Mn substituting for Sc at the Σ3 (112)[1-10] symmetric tilt grain boundary in L1_2 Al3Sc, 1 solute atom per 1.64 nm² by DFT (r2SCAN) (remark: not checked against measurements) => solute segregation energy to the energetically preferred site from a substitutional site in bulk Al3Sc (negative if bound) -0.83 eV